Computed values

We ran r2SCAN+rVV10 on the band of the antisymmetric deformation of CH3 bonded to Si (6 modes per cell) at the reacting site before the step O-SiMe3* + [AlMe2(OiPr)]2 → O-Al2Me3(OiPr)2* + SiMe4 (earlier: SiMe3(NMe2) binds at O-H and loses NMe2 as HNMe2) on α-cristobalite SiO2(101) surface with 4.9 single silanol groups per nm² (cell area 1.6 nm²) (remark: such values missed their lab check in r2SCAN+rVV10) and found that its intensity-weighted band center in the harmonic approximation is 1455 1/cm and its harmonic frequency with H replaced by D is 1049 1/cm.
When a surface O atom (bonded to H and Sn, and to In of the adsorbate; 0.1 Å above the adsorbate-free surface's top heavy atom; one of 2 alike) beside the adsorbed product of the step O-H* + O-InMe2* → (O)2InMe* + CH4 (earlier: InMe3 binds at O-H and loses Me as CH4) on hydroxylated rutile SnO2(110) with surface densities of 4.7 terminal and 4.7 bridging OH per nm² (surface concentration Γ = 0.78 nm⁻²) is calculated with r2SCAN+rVV10 (remark: the product may have lower forms), the internuclear distance of the oxygen-hydrogen bond is 0.97 Å, the internuclear distance of the oxygen-tin bond is 2.06 Å and the interatomic distance of the O-In bond (substrate to adsorbate) is 2.23 Å.
When the Σ3 (55-1)/(117)[1-10] asymmetric tilt grain boundary in fcc Cu (tension ⊥ GB, T = 0 K, fixed lateral cell, 53-site bicrystal, min. width 2.5 Å, GB–GB distance 13 Å, E_cut 450 eV, ε vs. clean bicrystal length, tension > 0) is calculated with RPBE (remark: not fully relaxed), the normal component of stress at 15% extension is 8.3 GPa.
We ran a mean-field microkinetic model on r2SCAN+rVV10//rev-vdW-DF2 (worse than guessing on published processes) on thermal ALD of ScSi on Sc/Si-terminated ScSi(010) (axes c < a < b) from ScCp2Cl, then Si3H8 (doses: 10 Pa for 2 s then 100 Pa for 10 s, with 5 s purges) (remark: this model missed its lab check; the model has no silicide that is richer in Si; the model has no sink for the precursor's carbon, so any that stays limits growth; no growth of ScSi, with solid SiC favoured; that may be false, as this functional puts deposition too far uphill) and found that its net Sc growth per cycle at 200 °C is 0.00 atoms/nm², its net Sc growth per cycle at 300 °C is 0.00 atoms/nm² and its net Sc growth per cycle at 400 °C is 0.00 atoms/nm².
We ran LAK on r2SCAN geometries on an H atom (neighbours In at 1.91 Å (which has 6 O), In at 1.98 Å (5 O); nearest O at 2.51 and 2.57 Å) at interstitial H (charge -1; as H on metal; nearest metals In at 1.9 Å, In at 2.0 Å, In at 2.8 Å, In at 3.3 Å and In at 3.6 Å) in amorphous form of In2O3 (remark: such values missed their lab check, which had only other elements; a learned potential made the glass; usually not the lowest form at this charge) and found that its ²H quadrupole coupling C_Q (eQV_zz/h) is 0.039 MHz and its asymmetry parameter of the nuclear quadrupole interaction is 0.63.
We ran r2SCAN with half a core hole on an O atom (neighbours Zn at 1.94 Å (which has 4 O), In at 2.11 Å (6 O), In at 2.15 Å (5 O)) in amorphous InZnO_x (In/Zn = 2/1) (pristine structure from quench run 3, 1 eV line broadening, absolute energy scale set by the measured peak of ZnO) (remark: not checked against measurements; a learned potential made the glass) and found that its O K-edge absorption intensity at the top of peak 1 of 2 (as a cross section) is 0.92 Mb and its X-ray absorption cross-section σ at the 2nd of 2 O K-edge peaks is 0.91 Mb.
When an O atom (bonded to 2 Al at 1.70 to 1.71 Å with an angle of 111°; 0.0 Å from the defect's centre; 1.6 Å into the amorphous Al2O3 from the interface) at an O dangling bond (backed by two Al) (charge -1; 1.6 Å into the amorphous Al2O3 from the interface) in a stack of Al2O3 (amorphous) on MoS2 (monolayer) is calculated with HSE06 ΔSCF on HSE06+D3(BJ) geometries (remark: atoms' shifts narrowly missed their lab check; one small model of the interface), the O 1s chemical shift from the average binding energy in the bulk-like region of the amorphous Al2O3 in the absence of the defect is -2.42 eV.
We ran DFT (LDA) on polar orthorhombic (Pca21) ZrO2 with Ba on 6.25% of the cation sites and Ta on 12.5% of the cation sites (stress-free, one quasi-random Zr26Ta4Ba2O64 cell) (remark: not checked against measurements) and found that its mean optical dielectric constant is 5.60.
We ran r2SCAN+rVV10//rev-vdW-DF2 on the breakup of surface-bound HCOOH into adsorbed HCO and OH fragments on the (0001) face of ruthenium already carrying 5.9 CO per square nanometer (surface cell area 1.02 nm²) (remark: the same calculation in rev-vdW-DF2 missed its lab check on clean surfaces' barriers) and found that its E_TS − E_IS, with the adsorbed reactant as initial state is 0.46 eV and its ΔΔE_TS (covered − clean, each vs. gas phase) is 0.06 eV.
When O on P's site in zinc-blende GaP (F-43m) (charge -1, Cs symmetry, atom: the defect's O, with 3 Ga as neighbours) is calculated with DFT (r2SCAN), the on-site force constant along the stiffest axis (all other atoms fixed) is 15.5 eV/Å², the middle eigenvalue of the on-site force-constant matrix with all other atoms held fixed is 7.56 eV/Å² and the smallest eigenvalue of the on-site force-constant matrix with all other atoms held fixed is 2.19 eV/Å².
When one triplet O2 molecule in amorphous Ga2O3 network (transition-state structure in one cell's limiting constriction, whose centre lies 1.44 Å from the nearest atom of the undistorted network, shortest contact 2.16 Å from guest O to host Ga) is calculated with r2SCAN+rVV10 (remark: a learned potential made the glass; bonds of the glass change; the search can miss sites where the gas takes an electron or reacts; the gas only turns or shifts at the saddle; the gas is partly an ion, which semilocal DFT favours; some of the gas's spin passes to the glass; the barrier is only a lower bound for its path; a lower path may be missing), the harmonic vibrational frequency of the guest's highest mode with the glass atoms frozen is 1270 1/cm, the guest harm. vib. freq. (2nd highest, glass fixed) is 410 1/cm, the harmonic vibrational frequency of the guest's 3rd highest mode with the glass atoms frozen is 300 1/cm, the 4th highest harmonic frequency of the guest (host atoms fixed) is 230 1/cm and the 5th highest harmonic frequency of the guest (host atoms fixed) is 200 1/cm.
When the (Co_i–In_Si) defect complex in diamond cubic elemental silicon (Fd-3m) (charge 0, spin 1, about C3v symmetry, nucleus: Si with 3 Si at 2.33 to 2.34 Å, 1 In at 2.59 Å and 1 Co at 2.80 Å, 2.8 Å from the atom with the most spin, mean of 3 alike) is calculated with r2SCAN on HSE06 geometries (remark: the isotropic part lacks core polarization), the ²⁹Si isotropic hyperfine coupling constant is -19.3 MHz and the anisotropic ²⁹Si hyperfine constant b (A∥ = a + 2b) is -1.83 MHz.